First-principles data

[r2SCAN, harmonic] KPt2Se3 [P-3m1, #164]: r2SCAN frequency of the lowest optical mode at Γ (negative values denote imaginary frequencies) = 53 1/cm, maximum Γ-point phonon frequency ω_max (r²SCAN, no non-analytic term correction) = 226 1/cm, minimum r2SCAN phonon frequency at cell-doubling zone-boundary points (negative if imaginary) = 16 1/cm, r2SCAN most negative phonon frequency (0 if no imaginary modes) = 0 1/cm, r²SCAN maximum phonon frequency ω_max = 230 1/cm, average phonon frequency (r2SCAN) = 144 1/cm